First-principles data

formula  space group  theory  result
CuZnVO4  R-3, rhombohedral  r2SCAN+U  D_calc 4.32 g/cm^3; energy above the convex hull of competing phases 19 meV atom⁻¹
Mo2O3(PO4)2  Fmm2, orthorhombic  r2SCAN+U  D_calc 3.48 g/cm^3; energy above the convex hull of competing phases 21 meV atom⁻¹
alpha-Cs2CdI4  P21/m, monoclinic  r2SCAN+rVV10  D_calc 4.43 g/cm^3; energy above the convex hull of competing phases -5 meV atom⁻¹; atomization energy per atom 2.59 eV per atom
Cu3TiTa3O11  C2, monoclinic  DFT (r2SCAN)  D_calc 7.67 g/cm^3; energy above the convex hull of competing phases 61 meV atom⁻¹; atomization energy per atom 6.40 eV per atom
SnSiAs2  R3m  r2SCAN+rVV10  D_calc 4.76 g/cm^3; energy above the convex hull of competing phases 104 meV atom⁻¹; atomization energy per atom 3.60 eV per atom; D(E_F) 0.02 per eV per atom
pyrite-type MgTe2  Pa-3  DFT (r2SCAN)  D_calc 5.22 g/cm^3; energy above the convex hull of competing phases -6 meV atom⁻¹; atomization energy per atom 2.80 eV per atom
Gd2CuMnO6  P21/m  r2SCAN+U  D_calc 7.81 g/cm^3; energy above the convex hull of competing phases -13 meV atom⁻¹
Mn7RuO16  Cmmm, orthorhombic  r2SCAN+U  D_calc 5.44 g/cm^3; energy above the convex hull of competing phases 9 meV atom⁻¹; D(E_F) 0.06 per eV per atom